Q: What does PBEsol give for Mg substituting for Cu at the (211) twin boundary in θ-CuAl2 (1 solute atom per 0.74 nm²) (remark: not checked against measurements; a lower, rearranged form isn't counted)?
A: The solute-induced change in the work of separation per solute atom in the Rice-Wang model, lowest-energy site on either fracture surface (negative = embrittling) is -0.87 eV.

Task: estimate the PBEsol result for Zn at the Σ13 (431)[-111] symmetric tilt grain boundary in bcc Mo (one solute atom per 1.01 nm²) (remark: only its sign in r2SCAN was checked against measurements).
Answer: solute-induced change in the work of separation per solute atom in the Rice-Wang model, lowest-energy site on either fracture surface (negative = embrittling) -1.00 eV

Task: estimate the r2SCAN result for Nb at the Mo(110)/TiN(111) coincidence interface with N-terminated TiN (area per solute 0.98 nm², supercell with 14:13 surface cells, rotation angle 0.8°, in-plane strains in TiN of 0.2% and -2.7%) (remark: this method missed its lab check; an idealized interface, with no sites tried inside the TiN; the fracture surfaces are metastable).
Answer: Rice-Wang change in work of separation per solute atom, solute on the TiN fracture surface (negative if embrittling) -1.52 eV and change in interfacial work of separation ΔW_sep per area, solute on the TiN side after fracture -0.25 J m⁻²

Q: What does r2SCAN give for Sn at the coincidence interface of Mo(110) with Al-terminated α-Al2O3(0001) (one solute atom per 0.77 nm², matched at 11:4 surface cells, rotated by 7.1°, Al2O3 strained by 2.4% and -3.9%) (remark: this method missed its lab check; an idealized interface, with no sites tried inside the Al2O3; the cell's two interfaces act on each other across the thin layer)?
A: The ΔW_sep per solute atom (Rice-Wang), solute on the Mo fracture surface, negative for embrittlement is -1.80 eV and the solute-induced change in work of separation, with the solute on the Mo side after fracture is -0.37 J m⁻².

Q: What does PBEsol give for the C interstitial at the coincidence-lattice interface between Al3Sc(111) and Ti-terminated TiN(111) (area per solute 0.87 nm², supercell with 1:4 surface cells, rotation angle 0°, in-plane strains in TiN of -3.4% and -3.4%) (remark: the same calculation in r2SCAN missed its lab check; an idealized interface, with no sites tried inside the TiN; the conductor would break within itself first)?
A: The Rice-Wang change in work of separation per solute atom, solute on the TiN fracture surface (negative if embrittling) is -0.12 eV.

Q: What does PBEsol give for fluorine interstitial at the Σ5 (310)[001] symmetric tilt GB in RuAl (CsCl structure type) (1 solute atom per 0.84 nm²) (remark: not checked against measurements)?
A: The solute-induced change in the work of separation per solute atom in the Rice-Wang model, lowest-energy site on either fracture surface (negative = embrittling) is -2.82 eV.

Task: estimate the PBEsol result for Si substituting for Ru at the coincidence interface of RuAl(110) with N-terminated TiN(111) (one solute atom per 1.64 nm², matched at 13:21 surface cells, rotated by 11.3°, TiN strained by 1.7% and -1.2%) (remark: the same calculation in r2SCAN missed its lab check; an idealized interface, with no sites tried inside the TiN).
Answer: Rice-Wang change in work of separation per solute atom, solute on the TiN fracture surface (negative if embrittling) -0.89 eV

Task: estimate the r2SCAN result for Ag at the Σ13 (320)[001] symmetric tilt grain boundary in fcc Cu (one solute atom per 0.69 nm²) (remark: only its sign was checked against measurements).
Answer: solute-induced change in the work of separation per solute atom in the Rice-Wang model, lowest-energy site on either fracture surface (negative = embrittling) -0.18 eV and change in the Griffith work of interfacial separation due to the solute (most stable site on either fracture surface) -0.04 J m⁻²

Q: What does r2SCAN give for Cl substituting for Al at the Σ7 (321)[-111] symmetric tilt grain boundary in CsCl-type NiAl (1 solute atom per 0.92 nm²) (remark: not checked against measurements)?
A: The solute-induced change in the work of separation per solute atom in the Rice-Wang model, lowest-energy site on either fracture surface (negative = embrittling) is -3.39 eV, the change in the Griffith work of interfacial separation due to the solute (most stable site on either fracture surface) is -0.59 J m⁻² and the surface segregation energy from a substitutional site in bulk NiAl, solute at its most stable site on either fracture surface (negative if bound) is -5.07 eV.

Task: estimate the PBEsol result for interstitial N at the metastable form of the coincidence interface of C54 TiSi2(001) with N-terminated TiN(111) (one solute in every 1.38 nm², 7:19 surface cells coincident, 4.2° twist, TiN lattice strained by -3.1% and -3.6%, axes ordered from a (shortest) to c (longest)) (remark: the same calculation in r2SCAN missed its lab check; an idealized interface, with no sites tried inside the TiN; the clean interface may be only metastable; the fracture surfaces are metastable; the conductor would break within itself first).
Answer: Rice-Wang change in work of separation per solute atom, solute on the TiSi2 fracture surface (negative if embrittling) -2.76 eV

Task: estimate the r2SCAN result for Ni at the Cu(111)/β-Si3N4(0001) coincidence interface (area per solute 0.50 nm², supercell with 9:1 surface cells, rotation angle 0°, in-plane strains in Si3N4 of -0.3% and -0.3%) (remark: this method missed its lab check; an idealized interface, with no sites tried inside the Si3N4; the conductor would break within itself first; the fracture surfaces are metastable).
Answer: ΔW_sep per solute atom (Rice-Wang), solute on the Cu fracture surface, negative for embrittlement 0.30 eV and solute-induced change in work of separation, with the solute on the Cu side after fracture 0.10 J m⁻²

Q: What does r2SCAN give for sulfur at the (11-21)[1-100] symmetric tilt grain boundary in hcp ruthenium (1 solute atom per 0.84 nm²) (remark: only its sign was checked against measurements; the host has moments that may be an artifact)?
A: The solute-induced change in the work of separation per solute atom in the Rice-Wang model, lowest-energy site on either fracture surface (negative = embrittling) is -3.58 eV and the change in the Griffith work of interfacial separation due to the solute (most stable site on either fracture surface) is -0.68 J m⁻².

Q: What does r2SCAN give for interstitial H at the Σ5 (310)[001] STGB in L1_2-ordered Al3Sc (1 solute atom per 1.06 nm²) (remark: not checked against measurements)?
A: The solute-induced change in the work of separation per solute atom in the Rice-Wang model, solute staying where cleavage leaves it (negative = embrittling) is -0.20 eV, the W_sep(segregated) − W_sep(clean), as-cleaved solute position is -0.03 J m⁻² and the free surface segregation energy of an interstitial solute relative to bulk Al3Sc, solute left in place on cleaving (< 0 when bound) is -0.93 eV.

Task: estimate the PBEsol result for palladium at the coincidence-lattice interface between the (111) face of Cu and the (0001) face of Ru (1 solute per 0.72 nm², 13:12 surface unit cell match, twist angle 16.1°, Ru strain -2.7% and -2.7%) (remark: the same calculation in r2SCAN missed its lab check; an idealized interface, with no sites tried inside the Ru; the conductor would break within itself first).
Answer: ΔW_sep per solute atom (Rice-Wang), solute on the Cu fracture surface, negative for embrittlement -0.17 eV

Q: What does RPBE give for Sn at the coincidence interface of Cu(111) with Al-terminated wurtzite AlN(0001) (one solute atom per 0.72 nm², matched at 13:9 surface cells, rotated by 13.9°, AlN strained by -2.2% and -2.2%) (remark: the same calculation in r2SCAN missed its lab check; an idealized interface, with no sites tried inside the AlN; the conductor would break within itself first; includes a transfer of charge that parted faces wouldn't have)?
A: The Rice-Wang change in work of separation per solute atom, solute on the AlN fracture surface (negative if embrittling) is -1.25 eV.

Q: What does r2SCAN give for Cl segregated at the Σ3 (112)[1-10] symmetric tilt grain boundary in fcc Ir (1 solute atom per 0.72 nm²) (remark: only its sign was checked against measurements)?
A: The solute-induced change in the work of separation per solute atom in the Rice-Wang model, solute staying where cleavage leaves it (negative = embrittling) is -3.67 eV and the W_sep(segregated) − W_sep(clean), as-cleaved solute position is -0.81 J m⁻².

Q: What does PBEsol give for C1 (CaF2-type) CoSi2 with Ag substituted on Si sites at the Σ11 (113)[1-10] symmetric tilt grain boundary (1 solute atom per 0.94 nm²) (remark: not checked against measurements; the fracture surfaces are metastable)?
A: The solute-induced change in the work of separation per solute atom in the Rice-Wang model, lowest-energy site on either fracture surface (negative = embrittling) is -0.63 eV.

Task: estimate the r2SCAN result for substitutional As on Si sites at the (101) twin boundary of MnP-type NiSi (1 solute atom per 1.01 nm²) (remark: not checked against measurements; the fracture surfaces are metastable).
Answer: solute-induced change in the work of separation per solute atom in the Rice-Wang model, lowest-energy site on either fracture surface (negative = embrittling) -1.16 eV, change in the Griffith work of interfacial separation due to the solute (most stable site on either fracture surface) -0.18 J m⁻² and surface segregation energy from a substitutional site in bulk NiSi, solute at its most stable site on either fracture surface (negative if bound) -1.41 eV

Q: What does RPBE give for As occupying Si sites at the coincidence-lattice interface of tetragonal WSi2(110) against Ti-terminated TiN(111) (area per solute 0.71 nm², supercell with 4:9 surface cells, rotation angle 0.2°, in-plane strains in TiN of 1.2% and 0.4%) (remark: the same calculation in r2SCAN missed its lab check; an idealized interface, with no sites tried inside the TiN; the conductor would break within itself first)?
A: The Rice-Wang change in work of separation per solute atom, solute on the TiN fracture surface (negative if embrittling) is -1.63 eV.

Task: estimate the r2SCAN result for interstitial C at the metastable form of the coincidence interface of Al-terminated θ-CuAl2(001) with Ta-terminated WC-type TaN(0001) (area per solute 1.08 nm², supercell with 3:15 surface cells, rotation angle 15°, in-plane strains in TaN of 0.1% and -3.7%) (remark: this method missed its lab check; an idealized interface, with no sites tried inside the TaN; the clean interface may be only metastable; the host has moments that may be an artifact; the conductor would break within itself first; the fracture surfaces are metastable).
Answer: Rice-Wang change in work of separation per solute atom, solute on the TaN fracture surface (negative if embrittling) -0.91 eV and change in interfacial work of separation ΔW_sep per area, solute on the TaN side after fracture -0.13 J m⁻²

Task: estimate the PBEsol result for substitutional Cl on Si sites at the (103)[010] symmetric tilt grain boundary of C11b-WSi2 (1 solute atom per 1.00 nm²) (remark: not checked against measurements).
Answer: solute-induced change in the work of separation per solute atom in the Rice-Wang model, lowest-energy site on either fracture surface (negative = embrittling) -3.97 eV

Q: What does RPBE give for Cl substituting for Ni at the metastable form of the coincidence interface of Si-terminated NiSi2(111) with N-terminated TiN(111) (area per solute 0.88 nm², supercell with 7:12 surface cells, rotation angle 10.9°, in-plane strains in TiN of -2.8% and -2.8%) (remark: the same calculation in r2SCAN missed its lab check; an idealized interface, with no sites tried inside the TiN; the clean interface may be only metastable; the fracture surfaces are metastable; a lower, rearranged form isn't counted; the conductor would break within itself first)?
A: The Rice-Wang change in work of separation per solute atom, solute on the NiSi2 fracture surface (negative if embrittling) is -1.17 eV.

Task: estimate the RPBE result for Ti at the coincidence interface of Mo(110) with β-Si3N4(0001) (one solute atom per 1.05 nm², matched at 15:2 surface cells, rotated by 19.5°, Si3N4 strained by 3.6% and 1.5%) (remark: the same calculation in r2SCAN missed its lab check; an idealized interface, with no sites tried inside the Si3N4).
Answer: ΔW_sep per solute atom (Rice-Wang), solute on the Mo fracture surface, negative for embrittlement 0.49 eV

Q: What does RPBE give for silicon at the Σ7 (321)[-111] symmetric tilt grain boundary in fcc rhodium (1 solute atom per 0.81 nm²) (remark: only its sign in r2SCAN was checked against measurements)?
A: The solute-induced change in the work of separation per solute atom in the Rice-Wang model, lowest-energy site on either fracture surface (negative = embrittling) is -0.18 eV.

Q: What does r2SCAN give for interfacial In in the Cu(111)/N-TiN(111) coincidence interface (N-terminated TiN) (area per solute 0.66 nm², supercell with 4:3 surface cells, rotation angle 30°, in-plane strains in TiN of -2.4% and -2.4%) (remark: this method missed its lab check; an idealized interface, with no sites tried inside the TiN)?
A: The Rice-Wang change in work of separation per solute atom, solute on the TiN fracture surface (negative if embrittling) is -1.91 eV and the change in interfacial work of separation ΔW_sep per area, solute on the TiN side after fracture is -0.46 J m⁻².

Task: estimate the RPBE result for S at the coincidence interface of Ir(111) with Ta-terminated WC-type TaN(0001) (one solute atom per 1.02 nm², matched at 16:13 surface cells, rotated by 13.9°, TaN strained by 2.7% and 2.7%) (remark: the same calculation in r2SCAN missed its lab check; an idealized interface, with no sites tried inside the TaN; the conductor would break within itself first).
Answer: ΔW_sep per solute atom (Rice-Wang), solute on the Ir fracture surface, negative for embrittlement -3.72 eV

Q: What does RPBE give for O at the coincidence interface of Rh(111) with β-Si3N4(0001) (one solute atom per 1.56 nm², matched at 25:3 surface cells, rotated by 30°, Si3N4 strained by 2% and 2%) (remark: the same calculation in r2SCAN missed its lab check; an idealized interface, with no sites tried inside the Si3N4; includes a transfer of charge that parted faces wouldn't have)?
A: The Rice-Wang change in work of separation per solute atom, solute on the Si3N4 fracture surface (negative if embrittling) is 0.37 eV.

Q: What does PBEsol give for Cl at the Cu(111)/α-quartz SiO2(0001) coincidence interface with O-terminated SiO2 (area per solute 0.66 nm², supercell with 4:1 surface cells, rotation angle 0°, in-plane strains in SiO2 of 2.8% and 2.8%) (remark: the same calculation in r2SCAN missed its lab check; an idealized interface, with no sites tried inside the SiO2; the conductor would break within itself first; the bare oxygen-rich face may have a lower form)?
A: The ΔW_sep per solute atom (Rice-Wang), solute on the Cu fracture surface, negative for embrittlement is -2.79 eV.

Task: estimate the r2SCAN result for N at the coincidence interface of Ir(111) with N-terminated wurtzite AlN(000-1) (one solute atom per 0.77 nm², matched at 4:3 surface cells, rotated by 30°, AlN strained by 1% and 1%) (remark: this method missed its lab check; an idealized interface, with no sites tried inside the AlN).
Answer: ΔW_sep per solute atom (Rice-Wang), solute on the Ir fracture surface, negative for embrittlement -2.73 eV and solute-induced change in work of separation, with the solute on the Ir side after fracture -0.57 J m⁻²

Task: estimate the RPBE result for S substituting for Si at the coincidence interface of Si-terminated CoSi2(111) with Ta-terminated WC-type TaN(0001) (one solute atom per 0.86 nm², matched at 7:12 surface cells, rotated by 10.9°, TaN strained by -2.2% and -2.2%) (remark: the same calculation in r2SCAN missed its lab check; an idealized interface, with no sites tried inside the TaN; the conductor would break within itself first).
Answer: Rice-Wang change in work of separation per solute atom, solute on the TaN fracture surface (negative if embrittling) -2.40 eV

Task: estimate the PBEsol result for F at the coincidence interface of Rh(111) with N-terminated WC-type TaN(0001) (one solute atom per 1.00 nm², matched at 16:13 surface cells, rotated by 13.9°, TaN strained by 1.5% and 1.5%) (remark: the same calculation in r2SCAN missed its lab check; an idealized interface, with no sites tried inside the TaN; the fracture surfaces are metastable).
Answer: ΔW_sep per solute atom (Rice-Wang), solute on the Rh fracture surface, negative for embrittlement -2.14 eV

Q: What does PBEsol give for Si substituting for Ir at the Σ5 (310)[001] symmetric tilt grain boundary in IrAl with the CsCl structure (1 solute atom per 0.85 nm²) (remark: not checked against measurements)?
A: The solute-induced change in the work of separation per solute atom in the Rice-Wang model, solute staying where cleavage leaves it (negative = embrittling) is 0.11 eV.